Computed values

formula  system  method  remark  deviation of the cation interplanar spacing d_3,4 from its bulk value (planes indexed from the surface with positive polarization charge) [%]  deviation of the cation interplanar spacing d_5,6 from its bulk value (planes indexed from the surface with positive polarization charge) [%]  deviation of the cation interplanar spacing d_6,7 from its bulk value (planes indexed from the surface with positive polarization charge) [%]
a free-standing (101) film of 8 cation layers cut from polar orthorhombic (Pca21) HfO2  polar axis c, at +1.5% biaxial strain, bare  r²SCAN+rVV10  this method missed its lab check; it may have no barrier to the lower form; only metastable  -7.0  -1.7  13.8